Task: estimate the PET-MAD (a learned potential, unrelaxed) result for an amorphous Ti0.50Si0.50 contact on Si (sample 6) with Se in place of the Si atom at site 10 in the film (adjacent to 4 Ti and 4 Si).
Answer: segregation energy E_seg from the bulk -0.95 eV

Q: What does r²SCAN (VASP, relaxed) give for a-Ti0.50Si0.50/Si interface model 11 with In_Si in plane 3 (site 1, 4 Si in the first shell)?
A: The segregation energy E_seg from the bulk is -0.75 eV, the electron barrier height shift is 0.153 eV and the ΔV on dopant incorporation is 2.58 Å3.

Q: What does r²SCAN (VASP, relaxed) give for S substituting for Si in the film (site 2, 5 Ti and 1 Si neighbors) of the amorphous Ti0.50Si0.50/Si contact (wide sample 8)?
A: The segregation energy E_seg from the bulk is -3.21 eV, the electron barrier height shift is 0.0115 eV and the ΔV on dopant incorporation is 1.95 Å3.

Q: What does PET-MAD (a learned potential, unrelaxed) give for As for Si in plane 1 (site 2, with 2 Ti and 2 Si as neighbours) at a contact of amorphous Ti0.50Si0.50 on Si, sample 10?
A: The segregation energy E_seg from the bulk is -0.453 eV.

Task: estimate the r²SCAN (VASP, relaxed) result for sample 4 of the contact of amorphous Ti0.33(Si,Ge)0.67 on Si0.5Ge0.5 with Ge replaced by Al at plane 5, site 3 (1 Ge and 3 Si neighbours).
Answer: segregation energy E_seg from the bulk -0.25 eV, electron barrier height shift 0.958 eV and ΔV on dopant incorporation 1.51 Å3

Q: What does r²SCAN (VASP, relaxed, spin orbit: False) give for a-Ti0.50Si0.50/Si interface model 14 with Sb_Si in plane 3 (site 4, 4 Si in the first shell)?
A: The segregation energy E_seg from the bulk is -0.726 eV, the electron barrier height shift is -0.09 eV and the ΔV on dopant incorporation is 10.0 Å3.

Q: What does r²SCAN (VASP, relaxed) give for P for Si in plane 1 (site 3, with 4 Ti and 2 Si as neighbours) at a contact of amorphous Ti0.50Si0.50 on Si, sample 7?
A: The segregation energy E_seg from the bulk is -1.25 eV, the electron barrier height shift is -0.0569 eV and the ΔV on dopant incorporation is -0.744 Å3.

Q: What does r²SCAN (VASP, relaxed) give for B substituting for Si in atomic layer 2 of the interface between amorphous Ti0.50Si0.50 and Si (site 4, coordinated by 3 Ti and 3 Si, sample 14)?
A: The segregation energy E_seg from the bulk is -0.443 eV, the electron barrier height shift is 0.162 eV and the ΔV on dopant incorporation is -10.5 Å3.

Q: What does r²SCAN (VASP, relaxed) give for an amorphous Ti0.50(Si,Ge)0.50 contact to Si0.5Ge0.5 (sample 2) with one Ge atom in the film (site 1, coordinated to 3 Ti and 3 Ge) replaced by Se?
A: The segregation energy E_seg from the bulk is -2.49 eV, the electron barrier height shift is 0.0331 eV and the ΔV on dopant incorporation is 1.04 Å3.

Task: estimate the r²SCAN (VASP, relaxed) result for a-Zr0.50Si0.50/Si interface model 3 with P_Si in plane 3 (site 1, 4 Si in the first shell).
Answer: segregation energy E_seg from the bulk -0.387 eV, electron barrier height shift -0.486 eV and ΔV on dopant incorporation 1.84 Å3

Task: estimate the PET-MAD (a learned potential, unrelaxed) result for sample 3 of the contact of amorphous Ti0.50(Si,Ge)0.50 on Si0.5Ge0.5 with Ge replaced by B at plane 4, site 3 (3 Ge and 1 Si neighbours).
Answer: segregation energy E_seg from the bulk 0.00678 eV

Task: estimate the r²SCAN (VASP, relaxed) result for Sn for Si in the film (site 11, with 7 Ti and 2 Si as neighbours) at a contact of amorphous Ti0.50Si0.50 on Si, sample 7.
Answer: segregation energy E_seg from the bulk 0.708 eV, electron barrier height shift -0.017 eV and ΔV on dopant incorporation 6.18 Å3